Within PBEsol on r2SCAN geometries, an interstitial In atom in a-SiOₓ (x = 1.5) (most stable site in each amorphous cell, cell-averaged) (remark: not checked against measurements; the glass is a bond-switching model) is found to have a transition level ε(+1/0) measured from the VBM of 1.86 eV.

a free pair of neutral iron and rhodium atoms (energetically lowest electronic state obtained) was studied in scalar-relativistic r2SCAN, where its E(HOMO) at a distance of 0.25 Å equals -1.73 eV, its E(HOMO) at a distance of 0.3 Å equals -3.19 eV, its E(HOMO) at a distance of 0.35 Å equals -4.18 eV, its E(HOMO) at a distance of 0.4 Å equals -4.99 eV, its E(HOMO) at a distance of 0.45 Å equals -5.04 eV and its E(HOMO) at a distance of 0.5 Å equals -4.76 eV.

full-Heusler LiIrGa2 was studied in r2SCAN (remark: not checked against measurements), where its A_FS (sum of spin-up and spin-down) equals 36.9 Å⁻², its ⟨v_F⟩ equals 9.60 ×10⁵ m/s and its electronic density of states at the Fermi energy, N(E_F) equals 0.355 states/(eV atom).

Within RPBE on r2SCAN+rVV10 geometries, a shorted metal-ferroelectric-metal structure of Pca2_1 Hf0.5Zr0.5O2(001) with W(110) as top and bottom electrodes (t = 8 cation layers, cation-ordered, W (bcc) strained to lattice-match the film, abrupt monodomain model, P = 0 for cubic fluorite, upper interface with Al on every outermost cation site and 1/2 V_O per site, P down (away from the upper interface)) (remark: the same calculation in HSE06 missed its lab check) is found to have a φ_Bn at the interface where P points from the electrode into the film of 2.19 eV, an n-type Schottky barrier with polarisation pointing towards the interface of 1.78 eV, a Schottky barrier for holes Φ_Bp (P away from the contact) of 1.99 eV and a p-type Schottky barrier with polarisation pointing towards the interface of 2.41 eV.

Within ωB97X-D3(BJ), gaseous FeI(CO) (name: carbonyliodoiron) is found to have an iron–iodine distance of 2.478 Å, an iron–carbon distance of 1.842 Å and a C–Fe–I interatomic angle of 180 °.

SiH3(NMe2) adsorbed on fluorinated monoclinic HfO2(001), with 7.6 bridging F per nm² (associative (non-dissociative) adsorption at 0.95 nm⁻²) was studied in r2SCAN+rVV10 (remark: one of several forms of this termination; the surface is metastable, as it has a lower form; at best metastable, as a reacted form is lower in r2SCAN+rVV10), where its shortest adsorbate–surface N–Hf distance equals 2.41 Å, its largest Si-N bond length change upon adsorption equals 0.103 Å, its largest C-N bond length change upon adsorption equals 0.041 Å and its largest Si-H bond length change upon adsorption equals -0.012 Å.

Within scalar-relativistic r2SCAN, a free pair of neutral antimony and tungsten atoms (lowest state identified, negative values mean the tungsten end is negative) is found to have a dipole moment μ at an interatomic distance of 0.4 Å of 1.40 D, a dipole moment μ at an interatomic distance of 0.45 Å of 3.28 D, a dipole moment μ at an interatomic distance of 0.5 Å of 0.91 D, a dipole moment μ at an interatomic distance of 0.6 Å of 2.58 D, a dipole moment μ at an interatomic distance of 0.7 Å of 1.51 D and a dipole moment μ at an interatomic distance of 0.8 Å of 1.10 D.

Within HSE06 on r2SCAN geometries, an O atom (bonded to 3 Ga; 2.62 Å from the defect) at interstitial H (charge -1; as H on metal; nearest metals Ga at 1.6 Å, Ga at 2.5 Å, Zn at 2.8 Å, Zn at 2.9 Å and Zn at 3.4 Å) in amorphous In-Ga-Zn oxide (In:Ga:Zn = 1:3:2) (remark: such values missed their lab check; a learned potential made the glass; usually not the lowest form at this charge; includes a lasting rearrangement of the glass) is found to have a NQCC C_Q for ¹⁷O of 6.64 MHz.

the gas-phase reaction InCl2(O2CH) → InCl2 + O2CH was studied in a collision-limit estimate on r2SCAN-D4//PBE0-D3(BJ) (remark: not checked against measurements), where its upper bound on log10(k∞/s⁻¹) at 200 °C equals -19.5, its upper bound on log10(k∞/s⁻¹) at 300 °C equals -12.6 and its upper bound on log10(k∞/s⁻¹) at 400 °C equals -7.8.

An O atom (bonded to 2 Ga and 1 Zn; 3.34 Å from the defect) at an O vacancy holding one H (charge +1; as H on metal; the missing O was bonded to 1 In, 1 Ga and 2 Zn; nearest metals Zn at 1.9 Å, Zn at 1.9 Å, In at 2.3 Å, Ga at 2.9 Å and Ga at 3.6 Å) in amorphous In-Ga-Zn-O (In:Ga:Zn = 1:1:2) was studied in r2SCAN (remark: such values missed their lab check; a learned potential made the glass), where its NQCC C_Q for ¹⁷O equals 5.73 MHz and its η_Q equals 0.51.

Within binary-encounter-Bethe (BEB) theory on Hartree-Fock orbitals with an ωB97M-V threshold, gaseous Fe(dmbd)(CO)2 (name: dicarbonyl(2,3-dimethylbutadiene)iron) (remark: not checked against measurements; Hartree-Fock's electronic state may differ from DFT's; a ground state's spin is unsure) is found to have a total electron ionization (EI) cross-section maximum of 21.5 Å² and an electron energy at the ionization cross section maximum of 86 eV.

Within LDA, a bilayer of α-In2Se3-type In2S3 (fourfold side down) in AbBcA BcCaB stacking (anion positions in capital letters, lowest atomic plane first) (remark: not checked against measurements; rough, as the gap is nearly or fully closed; a layer's own planes slip at some shifts, so it may keep its form only by symmetry) is found to have a VBM energy with the top-side vacuum level set to zero of -7.172 eV and an E_CBM − E_vac (top side) of -7.207 eV.

Within TASK on r2SCAN geometries, 4H-SiC (space group P6₃mc) with 1.56% of the Si atoms replaced by Al (7.6×10²⁰ cm⁻³) (periodic supercell, dopant charge state q = 0, h site next to 4 C, undoped r2SCAN cell parameters, site point group 3m, SOC not included) (remark: not checked against measurements; another form is close in energy, and other methods may prefer it) is found to have a hole–dopant scattering potential (rms matrix element × cell volume) for states 0.59 Å⁻¹ apart and 0.14 eV from the band edge of 77 eV Å³.

Within r2SCAN+rVV10, the etch step CH3F(g) → CH3 (on 1 O) + F (on 2 Zn) (CH3F breaking its C-F bond) on adsorbate-free wurtzite-type ZnO(10-10) (cell area 1.34 nm²) (remark: charges from the smooth valence density) is found to have a net charge of the gas-derived atoms at the transition state from Bader analysis of -0.16 e and a q_Bader summed over the atoms from the gas (adsorbed product state) of -0.21 e.

Within HISS, a pair made of tin incorporated on the silicon sublattice and a vacancy on the oxygen sublattice in alpha-quartz SiO2 (P3221, No. 154) (M_tot = 1 μ_B at q = -1, M_tot = 0 μ_B at q = -2) (remark: the same atoms are lower as another defect; such barriers missed their lab check, and real ones can be far lower) is found to have a classical electron capture barrier at charge -1 from the configuration coordinate diagram of 0.03 eV and a Marcus-theory energy barrier to electron capture, initial charge -1 of 0.03 eV.

Within CCSD(T)//ωB97X-D3(BJ), gaseous ReOF2 (name: difluorooxorhenium) (remark: not checked against measurements) is found to have a vertical ionization potential of 9.68 eV and a vertical electron affinity (VEA) of 1.37 eV.

the reaction Al(acac)I2* → Al(acac)I* + I* on Al-terminated θ-CuAl2(001) (acac: acetylacetonate) was studied in harmonic transition-state theory on RPBE//rev-vdW-DF2 (remark: the surface itself rearranges), where its log10 of the site-normalized backward rate constant in s⁻¹ at unit coverages, 300 °C equals 9.8.

Within B2GP-PLYP-D3(BJ)//ωB97X-D3(BJ), the gas-phase dissociative electron attachment e⁻ + SnH3(OiPr) → SnH3⁻ + OiPr (remark: not checked against measurements) is found to have a thermodynamic threshold energy at 0 K of 1.58 eV.

a free pair of neutral hydrogen and boron atoms (lowest electronic state found, relative to the separated-atom limit) was studied in scalar-relativistic r2SCAN (remark: not checked against measurements), where its potential energy of interaction with the atoms 0.25 Å apart equals 112.5 eV, its potential energy of interaction with the atoms 0.3 Å apart equals 80.54 eV, its potential energy of interaction with the atoms 0.35 Å apart equals 58.64 eV, its potential energy of interaction with the atoms 0.4 Å apart equals 42.94 eV, its potential energy of interaction with the atoms 0.45 Å apart equals 31.37 eV and its potential energy of interaction with the atoms 0.5 Å apart equals 22.72 eV.

SrGeO3 in its perovskite form (stress-free, space group Pm-3m, pseudocubic axes a ≤ b ≤ c) was studied in PBEsol on r2SCAN+rVV10 geometries (remark: not checked against measurements; its symmetry isn't settled), where its a-axis Born effective charge averaged over the O atoms equals -2.38 e, its mean oxygen dynamical effective charge along the b axis equals -2.38 e and its average dynamical effective charge of oxygen in the c direction equals -2.38 e.

Within r2SCAN, hydrogen interstitial defect in a-In-Ga-O, In/Ga = 1/5 (q = -1, O–H group with O–Ga = 1.94, 2.16 Å and H···O = 1.73 Å to the next O) (remark: a learned potential made the glass; this method's wavenumbers just missed their lab check) is found to have a harmonic O–H bond-stretching wavenumber of 3429 cm⁻¹, an O–H bond distance of 0.978 Å and a Bader atomic charge of H of 0.61 e.

Within r2SCAN+rVV10, polar orthorhombic (Pca21) Hf0.5Zr0.5O2 with Ca on 3.12% of the cation sites and compensating vacancies on 1.56% of the O sites ((111) film at 0% biaxial strain, one quasi-random Zr16Hf15CaO63 cell) is found to have an effective coordination number of oxygen of 3.4 and a mean bond length around O of 2.137 Å.

the loss of one H atom from adsorbed CH3C(CH)OH to the Ir(111) surface, leaving CH3C(C)OH* and H* was studied in optB88-vdW//rev-vdW-DF2 (remark: the same calculation in rev-vdW-DF2 missed its lab check), where its reaction barrier measured from the adsorbed reactant equals 0.14 eV.

Within ωB97M-V//ωB97X-D3(BJ), the CF3⁺ + Sb(CF3)2 + 2e⁻ fragmentation channel of gas-phase Sb(CF3)3 under electron impact (remark: not checked against measurements) is found to have a thermodynamic threshold energy at 0 K of 11.28 eV.

The initial uptake of tricarbonyl(1,3-cyclohexadiene)ruthenium after the inhibitor bis(dimethylamino)dimethylsilane (100 Pa; a full layer wherever it stays) on bare Ru(0001) against SiOCH (modelled by methylated amorphous SiO2 with 2.8 Si-CH3 and 1.4 OH per nm²) (partial pressure of the precursor: 10 Pa) was studied in transition-state theory on rev-vdW-DF2//r2SCAN+rVV10 (no better than guessing on published processes) (remark: this method missed its lab check on sticking probabilities; first steps on ideal surfaces, not a film's selectivity; one patch of a glass that a learned potential made; the slab may have a lower form; this approach missed its lab check on selectivity; uptake on Ru(0001) is rough; uptake on SiOCH may be too high), where its base-10 logarithm of the uptake rate on Ru(0001) relative to SiOCH at 150 °C equals 7.1, its base-10 logarithm of the uptake rate on Ru(0001) relative to SiOCH at 250 °C equals 5.6 and its base-10 logarithm of the uptake rate on Ru(0001) relative to SiOCH at 350 °C equals 4.6.

gaseous GeH2(PMe3) (name: dihydrido(trimethylphosphine)germanium) was studied in binary-encounter-Bethe (BEB) theory on Hartree-Fock orbitals with an ωB97M-V threshold (remark: not checked against measurements), where its total electron ionization (EI) cross-section maximum equals 17.0 Å² and its electron energy at the ionization cross section maximum equals 63 eV.

Fe on Ti's site in rutile TiO2 (P42/mnm) (charge +1, spin 3/2, about C2v symmetry, nucleus: Fe with 6 O at 1.77 to 2.04 Å, part of the defect and with the most spin) was studied in r2SCAN on HSE06 geometries (remark: transition-metal guests' couplings missed their lab check; this charge is never the stable one; the ground state is unsure; the orbital term is left out, and may be large), where its ⁵⁷Fe Fermi contact coupling equals -12.4 MHz and its axial component T of the ⁵⁷Fe hyperfine tensor (A∥ = a_iso + 2T) equals -0.75 MHz.

SiMe3(OH) adsorbed on Si(100)-(2×1), with one OH and one H on each dimer, and every OH on the same side of the row (associative (non-dissociative) adsorption at 0.85 nm⁻²) was studied in r2SCAN+rVV10, where its shortest hydrogen bond donated by surface O-H groups, H···O distance equals 1.69 Å, its largest O-H bond length change upon adsorption equals 0.018 Å and its largest Si-O bond length change upon adsorption equals 0.013 Å.

Within rev-vdW-DF2//r2SCAN+rVV10, the reaction C4H10O3P* + H2 → BuPO3H2 + H* at a full inhibitor layer of butylphosphonic acid (bound by BuPO3H2 → PC4H10O3* + ½ H2; 5.4 per nm²) on clean (111) facet of Cu (surface cell area 1.48 nm²) (remark: r2SCAN+rVV10 missed its lab check on layers' densities and losses) is found to have an E(adsorbed products) − E(separated reactants) of -0.23 eV, a reaction energy from the separated reactants to the separated products of 1.25 eV and an E_des of the gaseous product of 1.48 eV.

Sc-doped tetragonal (P42/nmc) Hf0.5Zr0.5O2 with Sc on 12.5% of cation sites and compensating vacancies on 3.12% of O sites (in-plane lattice fixed to the polar phase's (001) plane at 0% biaxial strain, most stable orientation of this phase, one Hf14Zr14Sc4O62 special quasirandom structure) was studied in r2SCAN (remark: not checked against measurements; the tetragonal cell is distorted, and is tetragonal only on average), where its minimum pseudocubic lattice parameter equals 5.054 Å, its intermediate pseudocubic lattice parameter equals 5.112 Å and its pseudocubic long-axis length equals 5.235 Å.

a vacancy of Pd in amorphous Pd78Cu6Si16 (mean over sites) was studied in PBEsol on r2SCAN geometries (remark: not checked against measurements; a learned potential made the glass; sites were chosen for an easy hop of the host's atom), where its energy to form the vacancy, with the removed Pd atom placed in bulk Pd equals 1.26 eV.

Diethyl sulfide adsorbed on a-Si3N4 slab terminated by NH2 (4.3 nm⁻²) and NH (4.3 nm⁻²) (lateral cell area 1.16 nm², under 10 Pa of gas) was studied in transition-state theory on optB88-vdW//r2SCAN+rVV10 (remark: not checked against measurements; one patch of a glass that a learned potential made; the slab has a lower form), where its lg θ_eq for molecular adsorption at 250 °C, with no reactions considered equals -5.6.